zincblende AlP (F4̄3m)
functional: DFT (r2SCAN)
P–Al interatomic distance (4 closest Al neighbours): 2.37 angstrom
P–Al stretching force constant for the 4 nearest Al neighbors: 6.3 eV/Å²

AlSb, P on the Sb site (P_Sb), charge state q = 0
functional: DFT (r2SCAN)
P–Al interatomic distance (4 closest Al neighbours): 2.45 angstrom
P–Al stretching force constant for the 4 nearest Al neighbors: 4.5 eV/Å²

AlN, P on the N site (P_N), charge state q = 0
functional: DFT (PBEsol)
P–Al interatomic distance (3 closest Al neighbours): 2.17 angstrom
P–Al stretching force constant for the 3 nearest Al neighbors: 13.9 eV/Å²
d(P–Al) for the 4th nearest Al atom: 2.22 angstrom
bond-stretching force constant k between P and its 4th closest Al atom: 10.9 eV/Å²